Computed values

According to BEEF-vdW, Pb2Sb2O4BrCl [No. 38] has a theoretical E_gap of 2.08 eV.

According to PET-OMat-S+D3(BJ) (machine-learned potential), 2H-WS2 [P63/mmc] (+1.5% uniaxial strain along [11-20]) has an energy relative to the unstrained structure of 2.655 meV per atom and a uniaxial stress (tension positive) of 3.147 GPa.

At the r2SCAN meta-GGA level, Nb2WMo [Fm-3m] shows a near-Fermi-level density of states (DOS, window half-width ≈ 0.2 eV) of 0.584 states/eV per atom, an average vF of 8.079 10⁵ m/s, an intraband plasma frequency ωp (isotropic average) of 8.191 eV and an orientationally averaged ρλ figure of merit of 6.757 10⁻¹⁶ Ω m².

At the MACE-MPA-0 (machine-learned potential) level, Hf4GaPb [No. 97] shows an elastic stiffness coefficient c44 of 57.49 GPa, a VRH Poisson's ratio of 0.317, a polycrystalline longitudinal sound velocity of 3.664 km s⁻¹, a speed of sound (shear waves, polycrystal) of 1.898 km s⁻¹ and a θD from the mean sound velocity of 228.0 K.

According to DFT (PBEsol), Tl2HgSiSe4 [No. 121] (+1.2% [110]/[001] shear strain) has a frequency of the lowest Γ-point optical mode (negative values denote imaginary frequencies) of 23.74 cm⁻¹.

According to DD-PBE0+SOC, La3O4Cl [P4/mmm] has a theoretical E_gap of 4.66 eV.

According to DFT (PBEsol), KAuSe [Cmcm] has a frequency of the lowest Γ-point optical mode (negative values denote imaginary frequencies) of 10.86 cm⁻¹.

At the DFT (PBEsol) level, Ir2Rh2Cu [No. 8] shows a frequency of the lowest Γ-point optical mode (negative values denote imaginary frequencies) of 145.5 cm⁻¹.